Computed values

Calculations on a free-standing (011) film of 8 cation layers cut from non-polar orthorhombic (Pbcn) Hf0.5Zr0.5O2 (indexed on a 4.9 × 5.7 × 5.2 Å cell, Hf and Zr in alternate planes, with 3 H2O taken up on each face per 38 Å² cell) with r²SCAN+rVV10 (remark: not checked against measurements; sensitive to the arrangement of H) yield a mean bond length of O bound to 2 cations (at the face with the lower vacuum level) of 1.98 Å, a mean Bader charge of O bound to 2 cations (at the face with the lower vacuum level) of -1.28 e, a mean bond length of O bound to 3 cations (at the face with the lower vacuum level) of 2.12 Å, a mean Bader charge of O bound to 3 cations (at the face with the lower vacuum level) of -1.33 e, a mean bond length of OH bound to 1 cation (at the face with the lower vacuum level) of 2.09 Å and a mean Bader charge of OH bound to 1 cation (at the face with the lower vacuum level) of -0.70 e.
Calculations on a free-standing (010) film of 6 cation layers cut from non-polar orthorhombic (Pbcn) ZrO2 (indexed on a 5.0 × 5.6 × 5.2 Å cell, with 2 H2O taken up on each face per 26 Å² cell) with r²SCAN+rVV10 (remark: not checked against measurements; the Pbcn crystal isn't quite a minimum; it may have no barrier to the lower form; only metastable) yield a mean bond length of O bound to 2 cations (at the surface) of 2.00 Å, a mean Bader charge of O bound to 2 cations (at the surface) of -1.28 e, a mean bond length of O bound to 3 cations (at the surface) of 2.13 Å, a mean Bader charge of O bound to 3 cations (at the surface) of -1.35 e, a mean bond length of OH bound to 1 cation (at the surface) of 2.12 Å and a mean Bader charge of OH bound to 1 cation (at the surface) of -0.71 e.